Simulation summary

[r2SCAN] Mn5V3Si16 (100) surface [C2/m, monoclinic]: γ_surf = 1.67 J m-2